{"formula": "In2Al5As6Sb", "sg": "No. 160", "xc": "MACE-MPA-0 (machine-learned potential)", "energy of formation [eV per atom]": -0.33}
{"formula": "Si13C", "sg": "No. 44", "xc": "BLYP", "remark": "doubtful: it includes the strain energy of another functional's geometry", "energy of formation [eV per atom]": 0.12}
{"formula": "Si6H22N2O6P2", "sg": "No. 14", "xc": "rVV10", "energy of formation [eV per atom]": -0.55}
{"formula": "platinum copper silver antimonide (Pt4Cu3AgSb8)", "sg": "No. 164", "xc": "vdW-DF2", "remark": "doubtful: it includes the strain energy of another functional's geometry", "energy of formation [eV per atom]": -0.03}